DFT results

Cd8TeS3Se4 (R3m); PET-OMat-S (machine-learned potential); formation energy from the elements -0.60 eV per atom
GaIn3P2As2 (#42); PBE; V/N 26.4 A^3/atom